First-principles data

With r2SCAN-D4//ωB97X-D3(BJ), we obtain for the gas-phase reaction Hf(CH3)2Cp2 + cyclo[OSiH2OSiH2] → Hf(OSiH2OSiH2CH3)(CH3)Cp2 (second reactant: a molecular model of a siloxane ring of two Si; surface modeled: silica) (remark: not checked against measurements) a heat of reaction ΔH at 298 K of -219.4 kJ mol⁻¹.

With ωB97M(2)//PBE0-D3(BJ), we obtain for the gas-phase reaction Ti(OMe)4 + HF → TiF(OMe)3 + MeOH (remark: not checked against measurements) a heat of reaction at 298 K (ΔH, negative if exothermic) of -46.3 kJ mol⁻¹.

Calculations on the gas-phase protolysis MoH2Cp2 + HCl → MoHCp2Cl + H2 with ωB97M-V//ωB97X-D3(BJ) (remark: this method missed its lab check on transition metals' reaction enthalpies) yield a heat of reaction ΔH at 298 K of -48.2 kJ mol⁻¹, a ΔG_rxn (100 °C, 1 bar) of -39.8 kJ mol⁻¹, a ΔG_rxn (200 °C, 1 bar) of -37.7 kJ mol⁻¹, a ΔG_rxn (300 °C, 1 bar) of -35.6 kJ mol⁻¹ and a ΔG_rxn (400 °C, 1 bar) of -33.7 kJ mol⁻¹.

With r2SCAN-D4//ωB97X-D3(BJ), we obtain for the vapor-phase conversion of SiCl4 and SiH2I2 into SiCl3I and SiH2ClI by exchange of ligands (remark: not checked against measurements) a heat of reaction ΔH at 298 K of 7.3 kJ mol⁻¹.

Calculations on the vapor-phase conversion of MoO2Cl2 and Al(CH3)3 into MoO2(CH3)Cl and Al(CH3)2Cl by exchange of ligands with PW6B95-D3(BJ)//ωB97X-D3(BJ) (remark: not checked against measurements) yield a heat of reaction ΔH at 298 K of -51.7 kJ mol⁻¹.

Calculations on the gas-phase reaction SiF3CH3 → SiF3CH2 + H with CCSD(T)//PBE0-D3(BJ) (remark: not checked against measurements) yield a ΔH_rxn at 298 K of 429.7 kJ mol⁻¹.

Calculations on the vapor-phase conversion of RhCl3 and Al(CH3)3 into Rh(CH3)Cl2 and Al(CH3)2Cl by exchange of ligands with r2SCAN-D4//ωB97X-D3(BJ) (remark: not checked against measurements; a ground state's spin is unsure) yield a heat of reaction ΔH at 298 K of -172.7 kJ mol⁻¹.

Calculations on the gas-phase oxygen transfer Ir(acac)(CO)2 + N2O → IrO(acac)(CO)2 + N2 (acac: acetylacetonate) with ωB97M-V//ωB97X-D3(BJ) (remark: this method missed its lab check on transition metals' reaction enthalpies) yield a heat of reaction ΔH at 298 K of 15.5 kJ mol⁻¹, a ΔG_rxn (100 °C, 1 bar) of 11.0 kJ mol⁻¹, a ΔG_rxn (200 °C, 1 bar) of 9.9 kJ mol⁻¹, a ΔG_rxn (300 °C, 1 bar) of 8.8 kJ mol⁻¹ and a ΔG_rxn (400 °C, 1 bar) of 7.6 kJ mol⁻¹.

Calculations on the gas-phase reaction Mo(NtBu)2(StBu)2 + H2 → Mo(NtBu)2H(StBu) + tBuSH with ωB97M-V//PBE0-D3(BJ) (remark: not checked against measurements) yield a heat of reaction at 298 K (ΔH, negative if exothermic) of 89.9 kJ mol⁻¹, a reaction free energy at 298 K and 1 bar of 65 kJ mol⁻¹, a reaction free energy at 500 K and 1 bar of 46 kJ mol⁻¹ and a reaction free energy at 700 K and 1 bar of 27 kJ mol⁻¹.

With r2SCAN-D4//PBE0-D3(BJ), we obtain for the gas-phase reaction ZrCl3 → ZrCl2 + Cl (remark: not checked against measurements; a ground state's spin is unsure) a ΔH_rxn at 298 K of 513.8 kJ mol⁻¹.

With ωB97M(2)//PBE0-D3(BJ), we obtain for the gas-phase reaction PH2(tBu) → P(tBu) + H2 (remark: not checked against measurements) a heat of reaction at 298 K (ΔH, negative if exothermic) of 229.5 kJ mol⁻¹.

Calculations on the gas-phase allyl/hydride exchange Ni(C3H5)Cp + Si2H6 → Ni(H)Cp + CH2CHCH2SiH2SiH3 with PBE0-D3(BJ)//ωB97X-D3(BJ) (remark: not checked against measurements) yield a heat of reaction ΔH at 298 K of 93.0 kJ mol⁻¹.

With ωB97M-V//PBE0-D3(BJ), we obtain for the gas-phase reaction MoO2F2 + NH3 → MoO2F(NH2) + HF (remark: not checked against measurements) a heat of reaction at 298 K (ΔH, negative if exothermic) of 42.0 kJ mol⁻¹, a reaction free energy at 298 K and 1 bar of 43 kJ mol⁻¹, a reaction free energy at 500 K and 1 bar of 43 kJ mol⁻¹ and a reaction free energy at 700 K and 1 bar of 42 kJ mol⁻¹.

Calculations on the gas-phase reaction SiCl3(CH2CH2CH3) + Si(OH)3(Si(OH)3) → Si(OH)3(SiCl2(CH2CH2CH3)) + SiCl(OH)3 (second reactant: a molecular model of an oxygen vacancy, which is an Si-Si bond; surface modeled: silica) with PBE0-D3(BJ)//ωB97X-D3(BJ) (remark: not checked against measurements) yield a heat of reaction ΔH at 298 K of -17.8 kJ mol⁻¹.

With PBE0-D3(BJ), we obtain for the gas-phase reaction In(iPr)3 → InH(iPr)2 + propene (remark: not checked against measurements) a heat of reaction at 298 K (ΔH, negative if exothermic) of 90.2 kJ mol⁻¹ and a molar reaction entropy Δ_rS_m at 298 K and 1 bar of 169 J/(mol K).

With ωB97M-V//ωB97X-D3(BJ), we obtain for the gas-phase abstraction Pt(CH3)2(cod) + Cl → Pt(CH2)(CH3)(cod) + HCl (cod: 1,5-cyclooctadiene) (remark: this method missed its lab check on transition metals' reaction enthalpies) a heat of reaction ΔH at 298 K of -26.3 kJ mol⁻¹, a ΔG_rxn (100 °C, 1 bar) of -37.3 kJ mol⁻¹, a ΔG_rxn (200 °C, 1 bar) of -40.5 kJ mol⁻¹, a ΔG_rxn (300 °C, 1 bar) of -43.8 kJ mol⁻¹ and a ΔG_rxn (400 °C, 1 bar) of -47.1 kJ mol⁻¹.

Calculations on the gas-phase reaction MoOF4 + SiH(NH2)3 → MoH(O)F3 + SiF(NH2)3 (second reactant: a molecular model of a hydride on nitride; surface modeled: silicon nitride) with CCSD(T)//ωB97X-D3(BJ) (remark: not checked against measurements) yield a heat of reaction ΔH at 298 K of -60.6 kJ mol⁻¹.

With r2SCAN-D4//PBE0-D3(BJ), we obtain for the gas-phase reaction Al(CH3)BrCl → AlCl + CH3Br (remark: not checked against measurements) a ΔH_rxn at 298 K of 304.9 kJ mol⁻¹.

With PW6B95-D3(BJ)//ωB97X-D3(BJ), we obtain for the gas-phase reaction Ru(EtCp)(dmpd) + Si(OH)4 → Ru(OSi(OH)3)(EtCp) + Hdmpd (second reactant: a molecular model of a silanol, in a model with no Si-H; surface modeled: silica; Hdmpd: 2,4-dimethyl-1,3-pentadiene, dmpd: 2,4-dimethylpentadienyl) (remark: not checked against measurements; the new group bends back onto the metal, which a surface may not allow) a heat of reaction ΔH at 298 K of 140.0 kJ mol⁻¹.

Calculations on the gas-phase reaction Si(CH3)3(N(C(CH3)(NCH(CH3)2))(CH(CH3)2)) → Si(CH3)3(N(C(CH3)(N))(CH(CH3)2)) + CH3CHCH3 with ωB97M-V//PBE0-D3(BJ) (remark: not checked against measurements) yield a ΔH_rxn at 298 K of 317.1 kJ mol⁻¹.

With ωB97M(2)//PBE0-D3(BJ), we obtain for the gas-phase reaction Ta(OtBu)5 + H2O → Ta(OH)(OtBu)4 + tBuOH (remark: not checked against measurements) a heat of reaction at 298 K (ΔH, negative if exothermic) of 7.1 kJ mol⁻¹.

With ωB97M(2)//PBE0-D3(BJ), we obtain for the gas-phase reaction NbH3Cp2 → NbHCp2 + H2 (remark: not checked against measurements) a ΔH_rxn at 298 K of 99.1 kJ mol⁻¹.

With ωB97M-V//ωB97X-D3(BJ), we obtain for the addition reaction MoOF4 + CH3OH → Mo(CH3O)(OH)F4 in the gas phase (remark: not checked against measurements) a heat of reaction ΔH at 298 K of 6.6 kJ mol⁻¹, a ΔG_rxn (100 °C, 1 bar) of 62.5 kJ mol⁻¹, a ΔG_rxn (200 °C, 1 bar) of 77.7 kJ mol⁻¹, a ΔG_rxn (300 °C, 1 bar) of 92.5 kJ mol⁻¹ and a ΔG_rxn (400 °C, 1 bar) of 107.2 kJ mol⁻¹.

With ωB97M(2)//PBE0-D3(BJ), we obtain for the gas-phase reaction MoOI4 → MoI4 + O (remark: not checked against measurements) a ΔH_rxn at 298 K of 461.4 kJ mol⁻¹.